Calculated properties

At the r2SCAN+rVV10 level, the etch step H(g) → H (on the site's neighbour Si), with none of the surface's bonds parted (the first reaction of H• near the Si-Si back bond of (*Si)2SiH2; once the site has reacted with 1 H2) on Si₀.₅Ge₀.₅(100)-(2×1):H (one H per dimer atom) (near the site: one Si that starts bonded to Si at 2.35, Si at 2.36, Si at 2.39 and Ge at 2.41 Å, 1.22 nm² cell) (remark: one random arrangement of the alloy) shows a change in the cell's outward dipole (with the products adsorbed, from the surface before the step) of -0.05 e Å.